Simulation summary

When Br6 Cd1 Pb2 [P-31m] is calculated with LDA, the V/N is 30.0 Å³/atom.

When C2 N2 O3 [Pnma] is calculated with rVV10, the V/N is 13.7 Å³/atom.

We ran GGA-PBEsol on Cs2 F2 I4 Mn1 [I4/mmm] and found that its V/N is 36.5 Å³/atom.

When Ag6 Ca1 La2 [P6/mmm] (-0.8% axial strain in the [11-20] direction) is calculated with PET-OMat-S (machine-learned potential), the V/N is 24.8 Å³/atom.